Calculated properties

compound & case & method & remark & log10 of the fraction of impinging molecules that react at 250 °C \\
\hline
bare TiN(100) & reaction [C4H9S]* + CCTBA → [C4H9S]Co2(CO)5(C6H10)* + CO (CCTBA = dicobalt hexacarbonyl tert-butylacetylene) at a full inhibitor layer of butanethiol (bound by BuSH → C4H9S* + ½ H2; 5.6 per nm²), less one molecule per cell,, 1.78 nm² cell, gas at 10 Pa & transition-state theory on r2SCAN+rVV10 & not checked against measurements; a structure isn't fully relaxed; from a constrained structure, not a true saddle; the reference layer relaxed to a lower form; with estimated vibrations & -45.4 \\